Computed values

hexagonal boron nitride, C<sub>B</sub>-C<sub>N</sub> complex, at the measured lattice, charge -1, spin 1/2, about C2v symmetry, nucleus: B with 3 N at 1.44 to 1.46 Å, 2.49 Å from the atom with the most spin, mean of 2 alike / HSE06 hybrid DFT (remark: in a test radical the isotropic part was over 25% off the all-electron value) / principal ¹¹B hyperfine value (smallest in size) 0.10 MHz / principal ¹¹B hyperfine value (middle in size) 1.41 MHz / principal ¹¹B hyperfine value (largest in size) 6.06 MHz / core-polarization part of the isotropic ¹¹B hyperfine coupling -3.16 MHz
amorphous form of HfOF<sub>2</sub>, reaction Hf(acac)2* + F* + Sn(acac)2(g) → Hf(acac)3* + SnF(acac)(g) at a top Hf atom (originally bonded to 6 F), surface area of 1.39 nm² per cell / rev-vdW-DF2//r2SCAN+rVV10 (remark: not checked against measurements; a state may be metastable; crowded by its periodic images; one site of one small amorphous model) / reaction energy of the ligand's uptake -0.23 eV
one adsorbed Bi atom on an Ta(110) substrate / DFT (PBEsol) (remark: the same calculation in r2SCAN+rVV10 missed its lab check on metal adatoms) / adsorption energy from the free atom (negative if bound) -4.495 eV
shorted FeCAP made of (001)-oriented Pca21 ZrO<sub>2</sub> and (111)-oriented, titanium-terminated TiN electrodes, 8 cation planes thick, rock-salt TiN strained to fit the film, abrupt single-domain model, polarization counted from cubic fluorite, with 1 O removed for each outermost cation at its top interface, polarized toward the top interface / TASK on r2SCAN+rVV10 geometries (remark: not checked against measurements; a band edge is near the Fermi level in r2SCAN+rVV10, so carriers may spill into the film; electrons in the film probably pin an interface's barrier; the film became distorted at an interface; a band edge is near the Fermi level in r2SCAN+rVV10, so carriers may spill into the film in the reference capacitor; electrons in the film probably pin an interface's barrier in the reference capacitor) / shift of the top interface's electron barrier from the stoichiometric interface's -0.20 eV
elementary step SiH<sub>2</sub>F* → SiHF* + H* on the Si-terminated (210) surface of HfSi (cell with b < c < a) / harmonic transition-state theory on rev-vdW-DF2 (remark: this method missed its lab check on barriers) / log10 of the forward rate constant in s⁻¹ (200 °C) 11.1 / log10 of the forward rate constant in s⁻¹ (300 °C) 11.5 / log10 of the forward rate constant in s⁻¹ (400 °C) 11.8 / log10 of the backward rate constant in s⁻¹ (300 °C, per site at unit coverages) 12.0
amorphous indium gallium zinc oxide with an atomic ratio of In:Ga:Zn = 1:1:4, O atom (neighbours Ga at 1.82 Å (which has 4 O), Zn at 1.90 Å (3 O), Zn at 1.95 Å (4 O); 3.13 Å from the defect) at an O vacancy (charge 0; the missing O was bonded to 3 Zn; nearest metals Zn at 1.6 Å, Zn at 1.7 Å, Zn at 2.1 Å, Zn at 3.0 Å and Zn at 3.0 Å) / HSE06 ΔSCF on r2SCAN geometries (remark: not checked against measurements; a learned potential made the glass) / core-level O 1s binding-energy shift (relative to its element's mean in the defect-free film) -0.17 eV
CO<sub>2</sub> on GaN(0001) where each top Ga atom carries either NH<sub>2</sub> (three in four) or NH<sub>3</sub> (one in four), coverage 0.95 per nm², reacted: CH2NO2 (with NH2 from the surface, on Ga) / RPBE-D3//r2SCAN+rVV10 (remark: not checked against measurements; the slab has an unscreened polarization field; other products may be lower) / reactive adsorption energy from the gas (negative if exothermic) -0.37 eV
O-deficient, Ca-doped monoclinic ZrO<sub>2</sub> (P21/c), 6.25% of cation sites holding Ca and 3.12% of O sites empty for charge neutrality, epitaxially strained to the (001) plane of the polar phase at 0% biaxial strain, in its own lowest-energy orientation, single Zr<sub>30</sub>Ca<sub>2</sub>O<sub>62</sub> SQS / r2SCAN+rVV10 / mean Bader charge of Ca 1.56 e / mean Bader charge of Zr 2.67 e / mean Bader charge of O -1.34 e
baddeleyite-type hafnium dioxide, Ca<sub>Hf</sub>-Ta<sub>Hf</sub> complex, lowest formation energy configuration for each q / DD-r2SCAN (remark: not checked against measurements) / relaxation volume (charge -2, Fermi level at the valence band top) 8.3 Å³ / relaxation volume (charge -2, Fermi level at the conduction band bottom) 5.8 Å³
elementary step CH<sub>3</sub>CH(CH<sub>3</sub>)OH* → CH<sub>3</sub>CH(CH<sub>2</sub>)OH* + H* on C<sub>6</sub>H<sub>6</sub>-covered Mo(110) with 1.7 preadsorbed C<sub>6</sub>H<sub>6</sub> per nm², in-plane cell area 1.75 nm² / rev-vdW-DF2 (remark: this method missed its lab check on clean surfaces' barriers; the clean surface's cell may differ in width) / energy of the transition state less that on the clean surface, both relative to the gas 0.44 eV
a Ge dangling bond (backed by three Ge) near the interface of HfO2 on Ge(001), 0.7 Å into the Ge from interface 2, the lower (001) face of Ge against HfO2, total charge 0, reaction: among the atoms of Ge• + HCl, a step that breaks Ge-Ge, Hf-O and O-H and forms Ge-H and Hf-Cl / r2SCAN meta-GGA (remark: one path at one site in one model; a more direct path may be much lower; more than one step, with one saddle converged; r2SCAN's zero-point terms may not suit the hybrids; not checked against measurements) / energy of the transition state relative to the neutral dangling bond alone and HCl in the gas 0.47 eV
solid Fe(C13H19)2 (C13H19 has SMILES C=C(C)[CH-]C1=CCC2CC1C2(C)C), molecular crystal, space group P21, 2 formula units per primitive cell / r2SCAN+rVV10//rev-vdW-DF2 (remark: the same calculation in rev-vdW-DF2 missed its lab check on differences between like compounds) / static sublimation energy (no vibrations) 135.6 kJ/mol / sublimation enthalpy at 298 K (estimated as the static energy minus 2RT) 130.7 kJ/mol
the transition state in the aqueous oxidation of the Si-H bond of Si(SiH3)3-H (a cluster model of silicon) by peracetic acid, 3 further explicit waters, etchant at 1 mol/L, one-step oxidation; at this point: Si-O forms, H-O forms, Si-H breaks, O-O breaks and H transfer / B3LYP-D4/C-PCM / Si-H distance (bond to the leaving group) 1.558 Å / magnitude of the imaginary frequency 583 cm-1 / Si-O distance (forming bond) 1.834 Å / angle between the forming bond and the bond to the leaving group 62 degrees
H-terminated Si(111) with an additional 5.2 H per nm², recoil ejection of H from the surface, single trajectory, topmost H bonded to 1 surface Si atom and given 4.29 eV of kinetic energy along the outward normal, 1.15 nm² supercell, T = 0 K / r2SCAN molecular dynamics / gain in potential energy (at 1.92 fs) 0.54 eV / gain in potential energy (at 4.08 fs) 1.70 eV / gain in potential energy (at 6.82 fs) 2.79 eV / gain in potential energy (at 11.21 fs) 3.40 eV / gain in potential energy (at 20.06 fs) 3.83 eV
the reaction RhCp(CO)2(g) + 25/4 O2(g) → Rh(s) + 5 CO2(g) + 2 CO(g) + 5/2 H2O(g) / RPBE//rev-vdW-DF2 (remark: this method missed its lab check, putting depositions too far uphill) / electronic reaction energy -24.57 eV / reaction free energy with each gas at 1 bar (200 °C) -25.80 eV / reaction free energy with each gas at 1 bar (300 °C) -26.07 eV / reaction free energy with each gas at 1 bar (400 °C) -26.35 eV
interstitial H in amorphous In-Hf oxide (In:Hf = 5:1), charge -1, with H bonded to In at 1.81 Å, In at 1.82 Å, and 2.37 Å from the nearest O / r2SCAN meta-GGA (remark: a learned potential made the glass; this method's wavenumbers just missed their lab check) / highest harmonic wavenumber of H 1934 cm-1 / Bader charge of H -0.45 e
α-quartz silicon dioxide [P3<sub>2</sub>21], Ag<sub>Si</sub> defect, net magnetization 1 μB (q = -2), 0 μB (q = -3), metastable geometry for q = -3 / DD-r2SCAN (remark: an unsure charge correction; such values missed their lab check) / vertical emission energy if radiative (electron capture at charge -2) 0.96 eV / vertical photoionization energy (electron release from charge -3) 4.64 eV / vertical emission energy if radiative (hole capture at charge -3) 5.94 eV / vertical photoionization energy (hole release from charge -2) 9.63 eV
amorphous In-Ga-Zn oxide (In:Ga:Zn = 5:1:3), O atom (neighbours Zn at 1.90 Å (which has 4 O), In at 2.07 Å (5 O), In at 2.11 Å (5 O); 2.89 Å from the defect) at an O vacancy (charge +2; the missing O was bonded to 3 In and 1 Zn; nearest metals Zn at 2.1 Å, In at 2.5 Å, In at 2.6 Å, In at 2.8 Å and Zn at 3.1 Å) / r2SCAN ΔSCF (remark: not checked against measurements; a learned potential made the glass; includes a lasting rearrangement of the glass; without the cell's charged background, about 0.2 eV higher per unit of positive charge) / core-level O 1s binding-energy shift (relative to its element's mean in the defect-free film) -0.75 eV
gaseous RhH(acac)F(CO), acac: acetylacetonate / ωB97X-D3(BJ) (remark: a species has a lower, rearranged form) / dipole moment 5.60 D
HfSiO4 [I41/amd], vacancy of O next to interstitial H, charge -2, C1 symmetry, local vibrational mode: the only one / PBEsol at r2SCAN's lattice / harmonic wavenumber (96-site cell, one k-point) 1662 cm-1
encounter complex of PH<sub>3</sub> with Rh(acac)(CO) before the gas-phase oxidative addition forming RhH(acac)(PH<sub>2</sub>)(CO), singlet; acac: acetylacetonate / PBE0-D3(BJ)//ωB97X-D3(BJ) (remark: not checked against measurements) / enthalpy at 298 K relative to the separated reactants -196.0 kJ/mol
amorphous indium gallium zinc oxide with an atomic ratio of In:Ga:Zn = 10:1:1, In atom (bonded to 6 O; 2.73 Å from the defect) at two interstitial H from a split H2 (charge 0; as one H on metal and a hydroxyl; the metals nearest to either H are In at 1.9 Å, In at 2.0 Å, In at 2.5 Å, In at 2.6 Å and In at 2.7 Å) / LAK on r2SCAN geometries (remark: such values missed their lab check, which had only other elements; a learned potential made the glass) / quadrupole coupling C_Q of ¹¹⁵In 232 MHz
a free-standing (0001) film of 7 cation layers cut from wurtzite (P63mc) ZnO, 2×2 cell, with 2 × (OH⁻ added on the positive face and H⁺ added on the negative face), doped with 1 Ca for Zn per 36 Å² cell, dopants in the outermost cation layer at the polarization's negative face / r2SCAN+rVV10 (remark: not checked against measurements) / mean effective coordination number of Ca 3.9 / mean bond length of Ca 2.170 Å / mean Bader charge of Ca 1.55 e / mean change in the bond vectors far from the dopants 0.00 Å
O vacancy with added H and OH near the interface of SiO2 on Si(001) (model 3), depth in a-SiO<sub>2</sub> = 0.4 Å, relative to interface 1 / r2SCAN meta-GGA (remark: one site in one model; a lower structure may be missing; its depth differs with its charge; not checked against measurements) / binding energy (positive if bound) relative to a free H atom and a free OH radical (charge +2 before and after) 7.88 eV / binding energy (positive if bound) relative to a free H atom and a free OH radical (charge 0 before and after) 6.74 eV / binding energy (positive if bound) relative to a free H atom and a free OH radical (Fermi level at the VBM of Si) 6.74 eV / binding energy (positive if bound) relative to a free H atom and a free OH radical (Fermi level at mid-gap of Si) 6.74 eV / binding energy (positive if bound) relative to a free H atom and a free OH radical (Fermi level at the CBM of Si) 6.74 eV